{"compound": "Cu2CdGeSeTe3", "space_group": "Cm, No. 8", "system": "+1.5% biaxial strain in the (001) plane, other dimensions held", "method": "r2SCAN", "energy relative to the unstrained cell [meV/atom]": 4.377, "mean in-plane stress, positive in tension [GPa]": 1.653}
{"compound": "Ga4Al", "space_group": "C2/m", "method": "PET-MAD-S 1.6 (machine-learned potential)", "shear modulus (Hill average) [GPa]": 3.68, "Young's modulus (Hill average) [GPa]": 10.80, "Poisson's ratio (Hill average)": 0.469, "longitudinal speed of sound in a polycrystal [km/s]": 3.255, "transverse speed of sound in a polycrystal [km/s]": 0.786, "elastic Debye temperature [K]": 103.8}
{"compound": "BaNi2Ge2O7", "space_group": "I4/mmm, No. 139", "method": "r2SCAN+rVV10", "remark": "not the ground state", "largest spin moment on one atom [μB]": 1.673}
{"compound": "Ga2Al3As5", "space_group": "C2", "method": "HSE06", "theoretical smallest direct gap [eV]": 2.280}